- AgZn$_{4}$ (space group C2/m, no. 12), (001) surface, d$_{slab}$ = 11.6 Å: DFT-PBEsol E$_{surf}$ 1.04 J/m2